{"formula": "reaction of IrH2F4 with H2 to form IrH3F3 and HF in the gas phase", "xc": "ωB97X-D3(BJ)", "remark": "a species has a lower, rearranged form; a species is a high-lying quartet, not what would really form", "length of the newly formed Ir–H bond in the first product [Å]": 1.58, "Mayer bond order (MBO) of the newly formed Ir–H bond in the first product": 0.85, "net atomic charge of Ir in the first product by Hirshfeld partitioning [e]": 0.54}